Calculated properties

Sc12Co4Ru3 in Immm by r2SCAN meta-GGA → density 5.02 g/cm³, energy above competing phases 167 meV/atom, cohesive energy 4.73 eV/atom, states at Fermi level 0.80 per eV per atom
MnFeB2 in Amm2 by r2SCAN meta-GGA → density 6.62 g/cm³, energy above competing phases -13 meV/atom, cohesive energy 5.46 eV/atom, states at Fermi level 0.35 per eV per atom